DFT results

Ta2WMo2 (I4mm); r²SCAN+SOC; formation energy from the elements: -0.18 eV per atom
InAl2NP2 (I-4m2), +2.25% shear, axes [100] and [001]; PBEsol; E_strained − E_unstrained: 1.422 meV/atom; shearing stress (τ): 1.144 GPa
KSbTe2 (P4mm); sX-LDA; calculated Eg: 0.29 eV
WZrC2 (P-6); PBEsol; incompressibility: 265 GPa
YScCdAg (F-43m); RPA@r²SCAN; formation energy from the elements: -0.29 eV per atom
lead diselenide (I4/mcm), uniaxial [100] strain of -1.5%; PBEsol (remark: without LO-TO splitting); highest Γ-point phonon frequency: 259 cm-1
BaMgC2O6 (R-3); HISS (remark: without LO-TO splitting); highest Γ-point phonon frequency: 1543 cm-1
ScGaAl2N4 (Pm), -1.5% biaxial strain in the (100) plane, other dimensions held; PBEsol; E_strained − E_unstrained: 7.577 meV/atom; mean in-plane normal stress in the tension-positive convention: -7.110 GPa